First-principles data

Crystal & Symmetry & Case & Functional & Remark & Result \\
\hline
silicon-I & - & (N$_{i}$–As$_{Si}$) defect complex, charge +1, spin 1/2, about C1 symmetry & r²SCAN on HSE06 geometries & this charge is never the stable one & net spin magnetization summed over all As sites 0.01 electrons; net spin magnetization summed over all N sites 0.02 electrons; net spin magnetization summed over all Si sites 0.97 electrons \\
decomposition of adsorbed BC to B and C adatoms on the Si-terminated (111) face of CoSi$_{2}$ & - & - & harmonic transition-state theory on RPBE//rev-vdW-DF2 & - & log10 k$_{fwd}$ (s⁻¹) at 200 °C -3.0; log10 k$_{fwd}$ (s⁻¹) at 300 °C -0.2; log10 k$_{fwd}$ (s⁻¹) at 400 °C 1.8 \\
InGaZnO$_{4}$ with an amorphous structure & - & In atom (bonded to 6 O; 3.96 Å from the defect) at an O vacancy (charge 0; the missing O was bonded to 2 Ga and 1 Zn; nearest metals Ga at 1.6 Å, Ga at 1.6 Å, Zn at 2.0 Å, Zn at 3.8 Å and In at 3.8 Å) & HSE06 on r²SCAN geometries & such values missed their lab check, which had only other elements; a learned potential made the glass & C_Q (e²qQ/h) of ¹¹⁵In -274 MHz \\
Mg-on-In substitutional defect near the amorphous Al$_{2}$O$_{3}$/amorphous In$_{3}$GaZn$_{2}$O$_{8}$ heterointerface & - & 2.4 Å into the amorphous In3GaZn2O8 from interface 1 & HISS & one site in one model; includes a wider rearrangement of the stack; the same calculation in HSE06 missed its lab check & defect level (+1/-1) above E$_{V}$ of a-In$_{3}$GaZn$_{2}$O$_{8}$ 1.95 eV \\
zinc-blende SiGe & F-43m & interstitial F, an ordered alloy, charge -1 & r2SCAN meta-GGA & such values missed their lab check; one k-point can split like atoms by about 0.3 eV; the frozen core may make Si's shifts 10 to 20% too large & initial-state ΔBE(Si 2p) vs. defect-free crystal (single atom at r = 1.8 Å from defect center) -0.03 eV; initial-state Si 2p BE shift vs. the perfect crystal (avg. of 3 atoms, 2.5 Å from defect center) -0.30 eV; initial-state Si 2p BE shift vs. the perfect crystal (avg. of 4 atoms, 4.5 Å from defect center) -0.26 eV \\
SiH$_{2}$Cl$_{2}$ on the silicon-terminated IrSi(011) surface, Miller index referred to axes b < a < c & - & - & detailed balance with unit sticking on optB88-vdW//rev-vdW-DF2 & the same calculation in rev-vdW-DF2 missed its lab check on binding energies; some starts fell apart, so it may be short-lived & log10 of the thermal desorption rate constant k$_{des}$ in s⁻¹ at 200 °C 11.2; log10 of the thermal desorption rate constant k$_{des}$ in s⁻¹ at 300 °C 11.9; log10 of the thermal desorption rate constant k$_{des}$ in s⁻¹ at 400 °C 12.4 \\
gaseous MoCl(CO)5 & - & name: pentacarbonylchloromolybdenum & ωB97M-V//ωB97X-D3(BJ) & - & Mo 4d character of the vertically ionized orbital 57 %; Cl 3p character of the vertically ionized orbital 16 %; O 2p character of the vertically ionized orbital 14 %; C 2p character of the vertically ionized orbital 10 %; root-mean-square orbital radius r$_{rms}$ of the electron removed by vertical ionization 2.0 Å \\
pristine Ru(0001) & - & tetrakis(dimethylamido)hafnium adsorbed on a full inhibitor layer of ethanol (bound by EtOH → C2H5O* + ½ H2; 5.7 per nm²), 1.57 nm² cell & r²SCAN+rVV10 & not checked against measurements & energy of molecular adsorption, with negative values meaning bound -0.68 eV \\
bond-breaking step that turns adsorbed CH$_{3}$CHCH into adsorbed CH$_{2}$CHCH plus hydrogen adatom on Al/Rh-terminated RhAl(110) & - & - & RPBE//rev-vdW-DF2 & - & forward barrier E$_{a}$,fwd, referenced to the adsorbed reactant 1.23 eV \\
Mo(NH)Cl$_{3}$* dissociation to Mo(NH)Cl$_{2}$* and Cl* on the Mo/N termination of β-Mo$_{2}$N(001) & - & - & optB88-vdW//rev-vdW-DF2 & the same calculation in rev-vdW-DF2 missed its lab check; the program warned about an electronic state & forward barrier E$_{a}$,fwd, referenced to the adsorbed reactant 0.45 eV \\
ferroelectric t-KNbO$_{3}$(001) (P4mm) between (001)-oriented vanadium plates with no voltage across them & - & 17 cation planes thick, ending in NbO2, bcc V strained to fit the film, abrupt single-domain model, at the interface that the polarization points toward & r²SCAN+rVV10 & not checked against measurements; the electrode is strained by up to 5.8% & areal density of O(film)–V(electrode) contacts 12.7 per nm²; shortest O(film)–V(electrode) distance 1.96 Å; average O–V contact length (O in the film, V in the electrode) 1.96 Å; areal density of Nb(film)–V(electrode) contacts 31.7 per nm²; shortest Nb(film)–V(electrode) distance 2.77 Å; average Nb–V contact length (Nb in the film, V in the electrode) 2.89 Å \\
transition state 1 of the SiF$_{3}$-NH$_{2}$ + OH⁻ reaction in water (Si-N cleavage, silicon nitride cluster model) & - & 3 further explicit waters, etchant at 1 mol/L, associative path; at this point: Si-O forms & B3LYP-D4/C-PCM & - & interatomic distance r(Si-N) for the bond to the departing group 1.651 Å; imag. freq. (abs. value) 72 cm⁻¹; length of the forming Si–O bond 3.152 Å; angle of the bond being formed to the leaving-group bond 84 deg \\
BF$_{3}$(ads) → BF$_{2}$(ads) + F(ads) on the Ir(211) surface & - & - & harmonic transition-state theory on r²SCAN+rVV10//rev-vdW-DF2 & the same calculation in rev-vdW-DF2 missed its lab check on barriers & log10 k$_{fwd}$ (s⁻¹) at 200 °C 8.9; log10 k$_{fwd}$ (s⁻¹) at 300 °C 9.3; log10 k$_{fwd}$ (s⁻¹) at 400 °C 9.7; log10 of the site-normalized backward rate constant in s⁻¹ at unit coverages, 300 °C 9.2; log10 γ at 300 °C, γ = reaction probability per gas-surface collision -2.2 \\
tricarbonyl(2,3-dimethylbutadiene)ruthenium adsorbed on W(110), with half a layer of O in threefold hollows (2×1) & - & coverage 0.88 per nm², intact & r²SCAN+rVV10 & at best metastable, as a reacted form is lower in r2SCAN+rVV10 & net QTAIM charge of the adsorbate -1.53 e; ΔWF on adsorption -0.94 eV \\
Ni(cyclo[C(CHCH3)CHCHCHCH])(EtCp) adsorbed on Al/Ni-terminated NiAl(110) & - & - & rev-vdW-DF2 & - & minimum adsorbate–surface Ni–Al distance 2.45 Å; shortest Ni(adsorbate)–Ni(surface) bond length 2.51 Å; minimum adsorbate–surface C–Ni distance 2.06 Å; minimum adsorbate–surface C–Al distance 2.05 Å; maximum C–C bond distance in the adsorbate 1.53 Å; length of the longest Ni-C bond within the adsorbed species 2.29 Å \\
a Si dangling bond (backed by two O and one Si) near the interface of SiO2 on Si(001) (model 2) & - & 0.9 Å into the amorphous SiO2 from interface 1, total charge 0, reaction: Si-H + HCl → Si-Cl + H2 & r²SCAN+rVV10 + transition-state theory with a kT/h prefactor & one path at one site in one model; not checked against measurements & log10 of the ZPE-corrected forward rate constant in s⁻¹ at 125 °C -4.2; log10 of the ZPE-corrected forward rate constant in s⁻¹ at 400 °C 3.0; log10(k$_{rev}$/s⁻¹) with zero-point energy correction at 125 °C -4.0; log10(k$_{rev}$/s⁻¹) with zero-point energy correction at 400 °C 3.1 \\
α-quartz SiO2 & P3221 & Zr on Si's site, charge -1, spin 1/2, about C2 symmetry, nucleus: O with 2 Si at 1.60 to 1.63 Å, 3.56 Å from the atom with the most spin, mean of 2 alike & HSE06 hybrid DFT & a lower, rearranged state exists & principal component of A(¹⁷O) with the smallest absolute value -15.7 MHz; ¹⁷O principal hyperfine coupling constant (middle by magnitude) -15.8 MHz; oxygen-17 hyperfine interaction tensor eigenvalue farthest from zero -18.2 MHz; core contribution to the ¹⁷O Fermi contact term 0.19 MHz \\
CH3C(O)CHC(CH2)O adsorbed on Al/Co-terminated CoAl(110) & - & - & RPBE//rev-vdW-DF2 & the same calculation in rev-vdW-DF2 missed its lab check & formation energy (gas-phase references: CH$_{4}$, H$_{2}$O, H$_{2}$) 6.43 eV \\
gas-phase dissociative electron attachment e⁻ + ZrCl2(NEt2) → ZrCl(NEt2) + Cl⁻ & - & - & r²SCAN-D4//ωB97X-D3(BJ) & not checked against measurements; a ground state's spin is unsure & E$_{th}$ (thermochemical, 0 K) 1.81 eV \\
wurtzite Ga0.75Sc0.25N with O on 6.25% of the anion sites and compensating vacancies on 2.08% of the cation sites & - & stress-free, one quasi-random Ga35Sc12N45O3 cell, uniform polarization reversal through the layered hexagonal structure & GGA-PBEsol & the same calculation in r2SCAN+rVV10 missed its lab check; real films switch at far lower fields & intrinsic coercive field from the maximum slope of the switching path, forward 22.1 MV/cm; intrinsic coercive field from max. dE/dP along the path, backward switching 21.8 MV/cm \\
single gas-phase pair of neutral Ru and Au atoms & - & lowest electronic state found, spin-unrestricted & scalar-relativistic r²SCAN & - & difference between the numbers of majority- and minority-spin electrons at 0.4 Å 5; difference between the numbers of majority- and minority-spin electrons at 0.5 Å 1; difference between the numbers of majority- and minority-spin electrons at 0.6 Å 1; difference between the numbers of majority- and minority-spin electrons at 0.7 Å 3; difference between the numbers of majority- and minority-spin electrons at 0.8 Å 3; difference between the numbers of majority- and minority-spin electrons at 0.9 Å 3 \\
free-standing (101) slab of polar orthorhombic (Pca21) ZrO$_{2}$ with 12 cation layers & - & polar axis c, 1×2 cell, with 1 × (O²⁻ added on the positive face and O²⁻ taken off on the negative face) per 74 Å² cell & r²SCAN+rVV10 & not checked against measurements & bulk-normalized polar displacement at the slab center (component along the bulk polarization) 105 %; size of the in-plane polar shift between the cation and anion sublattices in the middle of the film 0.208 Å; u$_{cation}$ − u$_{anion}$ at the slab center, projected on the normal pointing to the positive face 0.223 Å \\
monoclinic hafnium oxide & - & Al$_{Hf}$ center, charge 0, spin 1/2, about C1 symmetry, nucleus: O with 1 Al at 1.85 Å and 2 Hf at 2.03 to 2.13 Å, 2.65 Å from the atom with the most spin & HSE06 hybrid DFT & a lower, rearranged state exists & ¹⁷O isotropic hyperfine coupling constant -6.99 MHz; ¹⁷O anisotropic HFCC A$_{aniso}$ (A∥ = A$_{iso}$ + 2A_aniso) -6.14 MHz; nuclear quadrupole coupling constant of ¹⁷O -1.11 MHz; η$_{Q}$ 0.45; Voronoi spin population of the atom 0.033 electrons; N$_{s}$↑ − N$_{s}$↓ in the atom's PAW sphere 0.001 electrons \\
P21/c monoclinic phase of Hf$_{0.5}$Zr$_{0.5}$O$_{2}$ with Y dopants at 12.5% of cation sites and charge-neutralizing O vacancies at 3.12% of sites & - & clamped to the polar phase's (001) plane at -2% biaxial strain, in its own lowest orientation, one quasi-random Hf14Zr14Y4O62 cell & r²SCAN+rVV10 & - & mean net Bader charge of Y 2.23 e; mean net Bader charge of Hf 2.70 e; mean net Bader charge of Zr 2.67 e; mean net Bader charge of O -1.36 e \\